antifluorite Mg2Ge, biaxially strained by +2% in the (111) plane; GGA-PBEsol; calculated Eg: 0.00 eV [lab value: unstrained Mg2Ge (antifluorite, Fm-3m): band gap 0.54 eV (298 K, indirect)]
GeSi3O8 (space group Cmmm), on the lattice of SnSi3O8; DD-PBE0; calculated Eg: 5.50 eV